Calculated properties

DFT (PBEsol) predicts that a (100)-oriented CaPt2AlGe surface (P4/nmm) (4.1-Å-thick slab) (remark: doubtful) has a DOS within ~0.2 eV of EF of 0.446 states/eV per atom.
r2SCAN meta-GGA predicts that a (110)-oriented TiAuAl surface (I4mm) (6.2-Å-thick slab) has an E_vac − EF of 4.4 eV.